## oxygen vacancy (V_O) in amorphous indium gallium zinc oxide with In:Ga:Zn = 2:1:2, S7 (161-atom structural model)
DD-PBE0 + transition-state theory with r2SCAN prefactors results
remark: a learned potential made the glass; not checked against measurements; the highest saddle's energy is only estimated
effective activation energy of defect diffusion, charge state +2, 100 to 400 °C: 1.40 eV
base-10 logarithm of the diffusivity prefactor D_0 in cm²/s in the +2 charge state, 100–400 °C: -0.5

## gas-phase reaction [InH2(vinyl)]2 → 2 InH2(vinyl)
ωB97M(2)//PBE0-D3(BJ) results
remark: not checked against measurements
ΔH_diss at 298 K: 87.2 kJ/mol

## amorphous SiO2 surface with 4.1 fluorine atoms per square nanometer, etch step (*O)SiF3 + HF(g) → *OH + SiF4(g) (HF breaking the last Si-O back bond; once the site has reacted with 1 HF), at the Si atom initially coordinated to three F at 1.56, 1.57 and 1.57 Å and one O at 1.61 Å, breaking the 1.61 Å bond, 1.45 nm² supercell
r2SCAN+rVV10 results
remark: not checked against measurements; one patch of a glass that a learned potential made; one site of one small amorphous model; the surface is metastable, as it has a lower form
adsorption energy of the pre-reaction complex (negative if exothermic): -0.26 eV
net energy change from isolated reactants to isolated products: -0.26 eV
final-state energy relative to the separated reactants (products still adsorbed): -0.52 eV
desorption energy of the gas-phase product: 0.26 eV

## gas-phase dissociative electron attachment e⁻ + MoCpF2 → MoCpF⁻ + F
r2SCAN-D4//ωB97X-D3(BJ) results
remark: not checked against measurements; a ground state's spin is unsure
thermodynamic threshold energy at 0 K: 4.52 eV

## surface-hydroxylated m-HfO2(-111) (2.3 OH_t and 2.3 OH_br per nm²), Cl atom (bonded to Cl, and to Hf of the surface) of intact adsorbed Cl2, surface concentration Γ = 0.76 nm⁻²
PBEsol ΔSCF on r2SCAN+rVV10 geometries results
remark: not checked against measurements; less sure, as electrons probably drifted into a level that the hole pulls down
chemical shift ΔE_b of the chlorine 2p3/2 binding energy relative to chlorine bonded to chlorine in Cl2 vapour: -2.46 eV

## amorphous multicomponent oxide with In, Ga and Zn cations in a mole ratio of 2:2:1, O atom (bonded to 1 In and 2 Ga; 3.26 Å from the defect) at interstitial H (charge -1; as H on metal; nearest metals In at 1.7 Å, In at 3.1 Å, In at 3.2 Å, Ga at 3.4 Å and Ga at 3.5 Å)
HSE06 on r2SCAN geometries results
remark: such values missed their lab check; a learned potential made the glass; usually not the lowest form at this charge; includes a lasting rearrangement of the glass
¹⁷O C_Q: 5.92 MHz

## combined attack of HF(aq) and H3O⁺(aq) that cleaves the Si–N bond in silicon nitride modeled as the cluster Si(NH2)(OH)2-NH2, associative mechanism, not the lowest pathway located, 3 additional explicit waters, preformed etchant complex at 1 mol/L
DLPNO-CCSD(T)/CBS//B3LYP-D4 plus ωB97M-V/SMD solvation results
remark: this method missed its lab check; ωB97M-V's Si-N barriers are far below those from measured etch rates
Gibbs free energy of activation ΔG‡ at 25 °C for the greatest climb from the reactants or any previously reached minimum: 49.2 kJ/mol

## amorphous InGaZnO4 of low density (5.53 g/cm³), Zn atom (with a share of the trapped electrons; neighbours O at 1.90 and 1.94 Å; nearest metal In at 2.61 Å; 2.83 Å from the defect) at an O vacancy holding one H (charge -1; as H on metal; the missing O was bonded to 1 Ga and 2 Zn; nearest metals Ga at 1.6 Å, Zn at 2.4 Å, Zn at 2.8 Å, Zn at 3.3 Å and Ga at 3.3 Å)
r2SCAN ΔSCF results
remark: not checked against measurements; a learned potential made the glass; metals trap two of the electrons, and in HSE06 such forms are almost never as stable as charge +1; without the cell's charged background, about 0.2 eV higher per unit of positive charge
Zn 2p core-level binding energy shift relative to the Zn average in the defect-free film: 0.43 eV

## antiparallel two-layer stack with HfS2 below, PtSe2 above and atomic planes ordered AbC AcB from the bottom up, stacking notation starts at the bottom, capitals mark anions, common in-plane lattice imposed on the layers
r2SCAN+rVV10 results
remark: not checked against measurements
interlayer separation measured between the facing planes of atoms: 3.101 angstrom
dipole potential step (upper vacuum relative to lower vacuum): -25.1 mV
interlayer shear mode of rigid layers: 14.5 1/cm
out-of-plane rigid-layer mode frequency: 28.5 1/cm
transferred electron density Δn (bottom layer → top layer): 0.39 ×10¹² cm⁻²

## the reaction Ru(CF3C(O)CC(CF3)O)* → Ru* + CF3C(O)CC(CF3)O* on Ru(0001)
r2SCAN+rVV10//rev-vdW-DF2 results
remark: the same calculation in rev-vdW-DF2 missed its lab check; the saddle has no imaginary mode on a rigid slab
activation barrier relative to the adsorbed reactant: 0.69 eV

## amorphous multicomponent oxide with In, Ga and Zn cations in a mole ratio of 5:1:3, O atom (of a hydroxyl; neighbours Ga at 1.92 Å (which has 4 O), Zn at 2.04 Å (4 O), In at 2.47 Å (6 O); H at 1.002 Å; 1.0 Å from the defect) at interstitial H (charge +1; as a hydroxyl; nearest metals Zn at 2.2 Å, Ga at 2.4 Å, In at 2.5 Å, In at 2.8 Å and In at 2.9 Å)
DFT-r2SCAN results
remark: such values missed their lab check; a learned potential made the glass
¹⁷O C_Q: -4.14 MHz
electric field gradient asymmetry parameter: 0.67

## Cl-Si(100)(2×1) with one Si-Cl bond on each dimer atom, one impact of a neutral 25 eV Ar atom, incident along the normal, on a line that passes 0.51 Å from Cl 1.9 Å above the top and 0.27 Å from Si at the top, slab at 0 K, at the moment of the greatest force on the projectile
r2SCAN+rVV10 on r2SCAN geometries results
remark: not checked against measurements; one trajectory, not a mean
PE vs. resting slab + distant projectile: 12.12 eV

## gas-phase reaction (SiCl3)2O⁺ → SiCl3OSiCl2⁺ (rearranged) + Cl, parent molecule: hexachlorodisiloxane
ωB97M-V//ωB97X-D3(BJ) results
remark: not checked against measurements
ΔE_diss(0 K): 1.04 eV

## an isolated pair of neutral Y and Zr atoms, lowest electronic state found, head-on collision, by centre-of-mass energy
scalar-relativistic LDA results
remark: not checked against measurements
distance of closest approach at 1000 eV: 0.646 angstrom
distance of closest approach at 3000 eV: 0.4635 angstrom

## amorphous multicomponent oxide with In, Ga and Zn cations in a mole ratio of 3:1:1, In atom (bonded to 5 O; 2.78 Å from the defect) at interstitial H (charge +1; as a hydroxyl; nearest metals In at 2.5 Å, Ga at 2.6 Å, In at 2.7 Å, In at 2.7 Å and In at 2.8 Å)
DFT-r2SCAN results
remark: not checked against measurements; a learned potential made the glass; without the cell's charged background, about 0.2 eV higher per unit of positive charge; with the core hole its sign may differ
initial-state indium 1s core-electron binding energy minus its mean value in the film without defects: 0.22 eV
initial-state ΔBE(In 1s) vs. the same atom without the defect: 0.12 eV

## C at the Σ11 [1-10] symmetric tilt grain boundary with (113) boundary plane in fcc Ir, interstitial occupancy, solute areal density of 8.16×10¹⁴ cm⁻²
LAK + Landauer transport results
remark: the same calculation in r2SCAN missed its lab check on pure metals' clean boundaries
RA_doped − RA_clean: 0.392 fΩ m²
specific resistance: 0.693 fΩ m²
R̄: 58.2 %
Landauer conductance per unit area: 0.8399 ×10¹⁵ S/m²

## clean Cu(111) surface, reaction [C5H4N]* + Hf(OtBu)4 → OtBu* + [C5H4N]Hf(OtBu)3* (Hf(OtBu)4 = tetrakis(tert-butoxo)hafnium) at a full inhibitor layer of pyridine (bound by pyridine → C5H4N* + ½ H2; 4.7 per nm²), 10 Pa gas pressure, 1.48 nm² cell
transition-state theory on r2SCAN+rVV10 results
remark: not checked against measurements; a surface atom is drawn up, over an unknown barrier; from a constrained structure, not a true saddle; with estimated vibrations
log10(ν / s⁻¹) of the reaction out of the adsorbed state at 250 °C: 12.7
log10(k/s⁻¹) from the adsorbed state at 250 °C: -31.8

## amorphous multicomponent oxide with In, Ga and Zn cations in a mole ratio of 2:1:1, Zn atom (bonded to 5 O; to 4 O without the defect; 2.77 Å from the defect) at interstitial H (charge +1; as a hydroxyl; nearest metals Ga at 2.5 Å, In at 2.6 Å, In at 2.6 Å, Zn at 2.8 Å and In at 2.9 Å)
HSE06 on r2SCAN geometries results
remark: such values missed their lab check; a learned potential made the glass
⁶⁷Zn quadrupole coupling constant (C_Q): -28.8 MHz

## PF* on Mo(110)
RPBE//rev-vdW-DF2 results
remark: the same calculation in rev-vdW-DF2 missed its lab check; some starts fell apart, so it may be short-lived
formation energy referenced to gas-phase HF, PH3 and H2: -2.14 eV

## In-substituted polar orthorhombic ZrO2 with In on 6.25% of cation sites and 1.56% of the O sites vacant to compensate it, (001) thin film under -2% biaxial strain, one quasirandom Zr30In2O63 supercell
r2SCAN+rVV10 results
Z*(In), mean: 3.65 e
Z*(Zr), mean: 5.35 e
Z*(O), mean: -2.66 e

## the gas-phase dissociative ionization e⁻ + RhCl2(NH2) → RhCl2⁺ + NH2 + 2 e⁻
B2GP-PLYP-D3(BJ)//ωB97X-D3(BJ) results
remark: not checked against measurements; a ground state's spin is unsure
thermodynamic threshold energy at 0 K: 12.38 eV

## h-BN-like Al0.67Sc0.33N with 8.33% B substitution on the cation sublattice, layers constrained to be planar, ε_xx = ε_yy = +1% referred to the wurtzite phase's (0001) plane, one SQS realization, Al28Sc16B4N48
DFT (LDA) results
remark: not checked against measurements
energy relative to the wz film: 126.1 meV per formula unit

## *CHCHCO → *CCHCO + *H over Co(0001)
harmonic transition-state theory on RPBE//rev-vdW-DF2 results
log10 k_fwd (s⁻¹) at 200 °C: 7.5
log10 k_fwd (s⁻¹) at 300 °C: 8.5
log10 k_fwd (s⁻¹) at 400 °C: 9.2
common logarithm of the rate constant of the back reaction in s⁻¹ per site, at 300 °C and unit coverages: 8.8

## SiH4 adsorbed on Ru/Si-terminated CsCl-type RuSi(110)
RPBE//rev-vdW-DF2 results
remark: the same calculation in rev-vdW-DF2 missed its lab check on binding energies; some starts fell apart, so it may be short-lived
harmonic Gibbs free energy of adsorption at 10 Pa and 200 °C: 0.20 eV
harmonic Gibbs free energy of adsorption at 10 Pa and 300 °C: 0.43 eV
harmonic Gibbs free energy of adsorption at 10 Pa and 400 °C: 0.67 eV